Computed values

InGaAsP (I212121) / PW91 (remark: doubtful: it includes the strain energy of another functional's geometry) / ΔH_mix relative to InGaAs2 (P-4m2) and InGaP2 (P-4m2) 4.362 meV per atom